DFT results

PtRh3Sr2 (R-3m, No. 166), neutral vacancy on the Sr sublattice (VSr), 24-atom cell by r²SCAN -> mean outward shift of the defect site's first shell of neighbours -0.041 Å, largest shift of a host atom 0.406 Å
BrF4K (I4/mcm, No. 140), neutral vacancy on the K sublattice (VK), 24-atom cell by r²SCAN -> mean outward shift of the defect site's first shell of neighbours 0.100 Å, largest shift of a host atom 0.115 Å